Computed values

## reaction Ir(EtCp)(cod)* → Ir(EtCp)* + cod* on Ir(111), cod: 1,5-cyclooctadiene
rev-vdW-DF2 results
remark: DFT didn't follow the whole path
Ir-C bond length in the transition state (breaking bond): 2.33 angstrom
rigid-slab imaginary frequency at the first-order saddle point, given as a positive number: 165 cm^-1
net Bader charge of the adsorbate at the transition state: 0.49 e
ZPE correction to E_a,fwd: -0.19 eV